First-principles data

TASK predicts that V_O–2H complex near the interface of a-La2O3 on a-SiO2 (z = 0.5 Å into amorphous La2O3, with z = 0 at interface 1) (remark: one site in one model; a metastable level in HSE06; its depth differs with its charge; the same calculation in HSE06 missed its lab check) has an Et − Ev (+1/0), a-La2O3 of 1.32 eV.